Relaxed structures from a DFT study of the ligand transfer F* + Zn(CH3)2 → CH3* + ZnF(CH3), which hands CH3 to a top Zn atom (originally bonded to 4 F and 1 O) on fluorinated wurtzite ZnO(10-10), with 11.9 F per nm²

They can include metastable forms and reference structures, such as a clean host or a free molecule. Learned potentials proposed many of the starting structures, and made any amorphous part.

A slab (C2F32H6O48Zn65), relaxed in r2SCAN+rVV10 with the first 72 atoms held:
153
Lattice="12.232 0 0 -5.4269 10.9622 0 0 0 30" pbc="T T F"
F 7.604 2.604 6
F 3.189 5.344 6
F -1.225 8.085 6
F 6.592 10.825 6
F 5.708 0.108 6.566
F 1.293 2.848 6.566
F 9.11 5.589 6.566
F 4.696 8.329 6.566
Zn 0.763 1.065 7.164
Zn 8.58 3.806 7.164
Zn 4.166 6.546 7.164
Zn -0.249 9.287 7.164
Zn 6.806 1.475 7.353
Zn 2.391 4.216 7.353
Zn -2.023 6.957 7.353
Zn 5.794 9.697 7.353
O 2.419 0.333 7.753
O 10.237 3.073 7.753
O 5.822 5.814 7.753
O 1.407 8.554 7.753
F 8.484 0.379 7.923
F 4.069 3.119 7.923
F -0.345 5.86 7.923
F 7.472 8.6 7.923
O 11.643 0.29 8.563
Zn 10.093 1.431 8.645
O 7.228 3.031 8.563
Zn 5.678 4.171 8.645
O 2.813 5.771 8.563
Zn 1.264 6.912 8.645
O -1.601 8.512 8.563
Zn -3.151 9.652 8.645
Zn 3.641 1.34 8.679
Zn -0.774 4.081 8.679
Zn 7.043 6.822 8.679
Zn 2.629 9.562 8.679
F 5.519 0.695 8.988
F 1.105 3.436 8.988
F 8.922 6.176 8.988
F 4.507 8.917 8.988
Zn 12.2 0.006 10.413
Zn 7.785 2.747 10.413
Zn 3.371 5.487 10.413
Zn -1.044 8.228 10.413
O 9.46 1.704 10.505
O 5.045 4.444 10.505
O 0.63 7.185 10.505
O -3.784 9.925 10.505
O 3.331 1.725 10.573
O -1.083 4.466 10.573
O 6.734 7.206 10.573
O 2.319 9.947 10.573
Zn 6.114 0.017 10.766
Zn 1.699 2.757 10.766
Zn -2.716 5.498 10.766
Zn 5.102 8.238 10.766
Zn 9.171 0.023 11.44
Zn 10.832 2.724 11.447
Zn 4.756 2.763 11.44
Zn 0.342 5.504 11.44
Zn 6.417 5.465 11.447
Zn -4.073 8.244 11.44
Zn 2.002 8.205 11.447
Zn -2.412 10.946 11.447
O 0.27 1.677 11.48
O 6.446 1.766 11.519
O 8.087 4.417 11.48
O 2.031 4.507 11.519
O -2.384 7.247 11.519
O 3.673 7.158 11.48
O -0.742 9.898 11.48
O 5.433 9.988 11.519
O 2.46 0.287 13.328
O 8.636 0.349 13.31
Zn 0.779 1.334 13.348
O 10.298 3.026 13.347
O 4.254 3.144 13.323
O -0.171 5.88 13.295
Zn 4.252 6.803 13.331
O 1.437 8.524 13.313
O 7.665 8.548 13.334
Zn -0.235 9.554 13.344
Zn 6.971 1.385 13.357
Zn 8.615 4.095 13.363
Zn 2.585 4.171 13.376
O 5.93 5.789 13.368
Zn -1.834 6.929 13.386
Zn 6.008 9.602 13.369
Zn 3.871 1.407 14.037
Zn -0.517 4.135 14.049
Zn 2.895 9.56 14.025
O 5.512 0.346 14.215
O 7.241 3.045 14.247
O 1.136 3.092 14.185
Zn 7.404 6.77 14.181
O 4.544 8.564 14.2
O 11.653 0.329 14.333
O 9.079 5.798 14.252
O 2.843 5.866 14.295
Zn 9.96 1.359 14.394
Zn 1.153 6.858 14.37
O -1.561 8.594 14.405
Zn -3.274 9.595 14.41
Zn 5.622 4.132 14.473
F 6.757 7.706 15.847
F 3.182 1.797 15.861
F -0.924 4.78 15.883
F 2.163 9.946 15.855
Zn 5.85 0.033 16.068
Zn 1.392 2.771 16.086
Zn 7.849 2.948 16.15
Zn 4.863 8.242 16.089
Zn 0.044 0.113 16.19
O 9.259 1.649 16.199
O 4.83 4.368 16.25
Zn 9.364 5.359 16.243
Zn 3.41 5.639 16.161
O 0.653 7.186 16.237
Zn -0.929 8.315 16.247
O 7.556 4.801 16.349
O -3.8 9.962 16.277
F 1.94 4.478 16.833
F 6.246 1.785 16.883
F -2.529 7.24 16.9
F 5.206 10.035 16.878
O 0.132 1.799 17.032
O 3.629 7.283 17.082
O -0.706 9.991 17.199
Zn 2.007 8.168 17.43
Zn 8.997 0.21 17.479
Zn 4.548 2.893 17.481
Zn 0.248 5.762 17.49
Zn 8.052 8.347 17.475
Zn 10.706 2.488 17.564
Zn 6.244 5.295 17.589
Zn -2.489 10.792 17.553
F 9.724 4.074 17.779
F 3.487 1.54 18.307
F 6.894 7.021 18.271
F 2.328 10.008 18.313
F 9.927 1.208 18.821
F 5.464 4.018 18.8
F 0.622 8.095 18.788
F -3.235 9.441 18.775
Zn 0.089 9.932 19.109
H 0.084 3.856 19.15
C -0.017 4.945 19.209
H -0.991 5.194 19.624
H 0.763 5.31 19.88
H 5.711 1.203 20.244
C 5.301 0.234 20.534
H 4.246 0.364 20.777
H 0.405 10.841 21.417

A slab (C2F32H6O48Zn65), relaxed in r2SCAN+rVV10 with the first 72 atoms held:
153
Lattice="12.232 0 0 -5.4269 10.9622 0 0 0 30" pbc="T T F"
F 7.604 2.604 6
F 3.189 5.344 6
F -1.225 8.085 6
F 6.592 10.825 6
F 5.708 0.108 6.566
F 1.293 2.848 6.566
F 9.11 5.589 6.566
F 4.696 8.329 6.566
Zn 0.763 1.065 7.164
Zn 8.58 3.806 7.164
Zn 4.166 6.546 7.164
Zn -0.249 9.287 7.164
Zn 6.806 1.475 7.353
Zn 2.391 4.216 7.353
Zn -2.023 6.957 7.353
Zn 5.794 9.697 7.353
O 2.419 0.333 7.753
O 10.237 3.073 7.753
O 5.822 5.814 7.753
O 1.407 8.554 7.753
F 8.484 0.379 7.923
F 4.069 3.119 7.923
F -0.345 5.86 7.923
F 7.472 8.6 7.923
O 11.643 0.29 8.563
Zn 10.093 1.431 8.645
O 7.228 3.031 8.563
Zn 5.678 4.171 8.645
O 2.813 5.771 8.563
Zn 1.264 6.912 8.645
O -1.601 8.512 8.563
Zn -3.151 9.652 8.645
Zn 3.641 1.34 8.679
Zn -0.774 4.081 8.679
Zn 7.043 6.822 8.679
Zn 2.629 9.562 8.679
F 5.519 0.695 8.988
F 1.105 3.436 8.988
F 8.922 6.176 8.988
F 4.507 8.917 8.988
Zn 12.2 0.006 10.413
Zn 7.785 2.747 10.413
Zn 3.371 5.487 10.413
Zn -1.044 8.228 10.413
O 9.46 1.704 10.505
O 5.045 4.444 10.505
O 0.63 7.185 10.505
O -3.784 9.925 10.505
O 3.331 1.725 10.573
O -1.083 4.466 10.573
O 6.734 7.206 10.573
O 2.319 9.947 10.573
Zn 6.114 0.017 10.766
Zn 1.699 2.757 10.766
Zn -2.716 5.498 10.766
Zn 5.102 8.238 10.766
Zn 9.171 0.023 11.44
Zn 10.832 2.724 11.447
Zn 4.756 2.763 11.44
Zn 0.342 5.504 11.44
Zn 6.417 5.465 11.447
Zn -4.073 8.244 11.44
Zn 2.002 8.205 11.447
Zn -2.412 10.946 11.447
O 0.27 1.677 11.48
O 6.446 1.766 11.519
O 8.087 4.417 11.48
O 2.031 4.507 11.519
O -2.384 7.247 11.519
O 3.673 7.158 11.48
O -0.742 9.898 11.48
O 5.433 9.988 11.519
O 2.484 0.28 13.341
O 8.643 0.347 13.289
Zn 0.801 1.327 13.329
O 4.245 3.143 13.312
Zn 8.624 4.077 13.347
O -0.168 5.781 13.321
O 5.845 5.794 13.32
O 1.473 8.497 13.32
O 7.62 8.621 13.299
Zn -0.182 9.55 13.339
Zn 7.023 1.442 13.388
O 10.296 3.03 13.351
Zn 2.573 4.184 13.372
Zn -1.803 6.861 13.378
Zn 4.181 6.851 13.353
Zn 5.94 9.645 13.376
Zn 3.931 1.378 13.999
Zn 7.274 6.87 14.026
Zn 2.852 9.622 14.124
O 5.571 0.344 14.214
O 1.187 3.059 14.202
Zn -0.528 4.05 14.246
O 8.922 5.863 14.174
O 11.677 0.349 14.347
O 7.248 3.121 14.336
O 2.841 5.846 14.341
O 4.521 8.594 14.259
Zn 9.98 1.383 14.447
Zn 5.576 4.138 14.418
Zn 1.132 6.838 14.38
O -1.51 8.542 14.364
Zn -3.211 9.536 14.354
F -1.116 5.2 15.805
F 3.449 1.864 15.865
F 6.66 7.344 15.862
F 1.928 9.737 15.906
O 8.895 1.223 16.018
Zn 1.546 2.626 16.032
Zn 5.816 0.089 16.111
F -0.856 2.709 16.066
Zn 9.2 5.539 16.068
Zn 4.874 8.192 16.133
Zn -5.276 10.952 16.095
Zn 7.92 2.808 16.216
Zn 3.46 5.615 16.197
O 0.652 7.212 16.246
Zn -0.923 8.383 16.241
O -3.766 9.758 16.199
O 5.035 4.487 16.268
F 1.96 4.403 16.799
F 5.387 9.959 16.93
F 6.226 1.798 16.966
O 8.073 4.47 17.049
F -2.467 7.249 16.974
O 3.614 7.257 17.12
O -0.875 10.086 17.169
O 1.015 1.281 17.295
Zn 0.165 5.795 17.394
Zn 2.728 0.085 17.546
Zn 9.16 0.17 17.517
Zn 4.658 2.994 17.52
Zn 2.012 8.21 17.455
Zn -4.081 8.376 17.538
Zn 6.434 5.296 17.589
Zn -0.534 2.209 17.954
H -1.335 4.062 18.323
F 7.067 7.023 18.316
F 3.638 1.66 18.392
F 2.631 9.903 18.391
F 10.282 1.256 18.713
H 0.488 3.754 18.722
C -0.373 4.453 18.706
F 0.498 8.094 18.697
F 5.477 4.168 18.845
F -3.219 9.588 18.803
Zn -0.335 9.892 19.049
H -0.548 4.737 19.741
H 5.538 0.801 20.657
C -0.299 10.758 20.756
H -1.315 10.836 21.143
H 0.312 10.185 21.453
